La₃AuSnSe₇ in P6₃
functional: r2SCAN+rVV10
volume per atom: 26 Å³/atom

Y2TiRh2 in C2/c
functional: DFT-r2SCAN
number of electrons in occupied 4d states per Y atom: 1.9
occupied Y 4d band center relative to the Fermi level: -2.13 eV
number of electrons in occupied 3d states per Ti atom: 2.8
occupied Ti 3d band center relative to the Fermi level: -2.07 eV
number of electrons in occupied 4d states per Rh atom: 8.4
occupied Rh 4d band center relative to the Fermi level: -2.96 eV

Ti₄Ta₂Ga₃C₃ in C2/c
functional: DFT-r2SCAN
calculated energy gap: 0.0 eV

RbCoPuCl6 in C2
functional: DFT-HSE06
calculated minimum direct energy gap: 3.51 eV

Ba₄Bi₂O in I4mm
functional: r2SCAN with spin–orbit coupling
hole-band spin splitting: 0.00 meV
conduction-band spin splitting Δc: 0.00 meV

Pd₂Pt₈Sb in C2/m
functional: DFT-r2SCAN
Pd-4d N(EF) per eV per Pd atom: 1.12
Pt-5d N(EF) per eV per Pt atom: 1.24
Sb-5s N(EF) per eV per Sb atom: 0.10
Sb-5p N(EF) per eV per Sb atom: 0.18

Ca₂CdNpO₆ in R3
functional: DFT-HSE06
calculated energy gap: 3.8 eV

A15 Ta
functional: DFT-r2SCAN
number of electrons in occupied 5d states per Ta atom: 4.0
occupied Ta 5d band center relative to the Fermi level: -1.82 eV

natisite-type Na₂TiGeO₅
functional: DFT-r2SCAN
valence-band separation Ev1 − Ev2: 0.47 eV

Ti₂ZnIn in P4/mmm
functional: DFT-r2SCAN
σ_abs/V for a small spherical nanoparticle in water at λ = 400–700 nm: 15 μm²/μm³
σ_abs/V for a small spherical nanoparticle in water at λ = 700–1350 nm: 5.1 μm²/μm³

AgBiO₃ in Cmmm
functional: DFT-r2SCAN
calculated energy gap: 0.0 eV
lab value: AgBiO3 (R-3): optical gap = 0.8 eV (diffuse reflectance)

Zr₃InN in P4/mbm
functional: DFT-r2SCAN
remark: metallic, and in good metals electrons carry most of the heat
K/μ: 2.72
P-wave velocity VP: 5.45 km s⁻¹
transverse speed of sound: 2.71 km s⁻¹
average sound speed v_avg: 3.04 km s⁻¹
θD: 343 K
κph,min: 0.87 W/m·K

Ti₃Te₄Se₂ in P3m1
functional: r2SCAN+rVV10
free-carrier plasma energy without interband screening: 2.28 eV
smallest principal value of unscreened ħω_p: 0.44 eV
ħω of the lowest plasmon: 6.32 eV
αs (opaque sample): 56 %
visible light transmittance of a 10 nm film: 45 %
hyperbolic window width: 0.06 eV

Y₃Sc₄Ir₄ in Immm
functional: DFT-r2SCAN
remark: metallic, and in good metals electrons carry most of the heat
K/μ: 3.35
P-wave velocity VP: 4.22 km s⁻¹
transverse speed of sound: 1.95 km s⁻¹
average sound speed v_avg: 2.20 km s⁻¹
θD: 236 K
κph,min: 0.59 W/m·K

SrY₂Zn₆ in P6/mmm
functional: DFT-r2SCAN
real permittivity ε′ at 633 nm: -8.3
imaginary dielectric function ε2(633 nm): 8.2

NdMoBO₆ in P2₁/c
functional: DFT-r2SCAN
Mo-site Vzz: 10.4 ×10²¹ V/m²
ηQ(Mo): 0.12
magnitude of the Mo quadrupole coupling constant: 5.56 MHz
highest zero-field quadrupole resonance frequency of the Mo nuclei: 1.66 MHz
B-site Vzz: 2.74 ×10²¹ V/m²
ηQ(B): 0.49

AgCu₂TeO₆ in C2/c
functional: r2SCAN+U
shortest Cu–O distance: 1.92 Å
shortest Te–O distance: 1.94 Å
shortest Ag–O distance: 2.14 Å

KNbV2O8 in Pnma
functional: DFT-r2SCAN
valence-band separation Ev1 − Ev2: 0.00 eV

Pd₃Zn in I4/mmm
functional: DFT-r2SCAN
real permittivity ε′ at 633 nm: -6.9
imaginary dielectric function ε2(633 nm): 25

Pb₂HgO₂(SO₄) in P1̄
functional: r2SCAN+rVV10
mean Bader charge on lead atoms: 1.44 e
mean Bader charge on mercury atoms: 1.01 e
mean Bader charge on sulfur atoms: 4.05 e
mean Bader charge on oxygen atoms: -1.32 e

Zr₅S₂ in C2/c
functional: DFT-r2SCAN
shortest Zr–S distance: 2.55 Å

RhPt12Sb3 in P4/mmm
functional: DFT-r2SCAN
Rh-4d N(EF) per eV per Rh atom: 2.28
Pt-5d N(EF) per eV per Pt atom: 0.58
Sb-5s N(EF) per eV per Sb atom: 0.046
Sb-5p N(EF) per eV per Sb atom: 0.18

TaV₂Mo₂ in R3̄m
functional: DFT-r2SCAN
second-order elastic constant C11: 319 GPa
second-order elastic constant C12: 174 GPa
second-order elastic constant C13: 186 GPa
second-order elastic constant C33: 286 GPa
second-order elastic constant C44: 103 GPa
second-order elastic constant C14: 26.2 GPa

Li2MgMn3O8 in P4332
functional: r2SCAN+U shifted to the HSE06 gap
absorption threshold for vertical transitions at α = 10 μm⁻¹: 4.38 eV
α_direct at λ = 589 nm: 0.00 per μm
ideal solar conversion efficiency of a 0.5 micron thick PV cell without phonon-assisted absorption: 0.0 %